First-principles data

## α-AlF₃(011̄2) with one extra AlF₃ formula unit, reaction Al(CH3COO)2* + F* → AlF(CH3COO)2(g) at the added Al atom (originally bonded to 5 F), cell area 1.92 nm²
ωB97M-V//r2SCAN+rVV10 results
remark: not checked against measurements
energy required for desorption of the etch product: 4.36 eV

## fluorinated monoclinic ZrO2(-111), with 18.0 F per nm², reaction Zr(NMe2)3* + F* → Zr vacancy + ZrF(NMe2)3(g) at a top Zr atom (originally bonded to 6 F; already out on the surface, 6.4 Å from its lattice site), in a rebuilt form of the surface, 1.33 nm² cell
RPBE//r2SCAN+rVV10 results
remark: not checked against measurements; the last uptake includes an O atom's return to its site; the surface has many rebuilt forms, and lower ones may exist; the surface is metastable, as it has a lower form
energy required for desorption of the etch product: 0.66 eV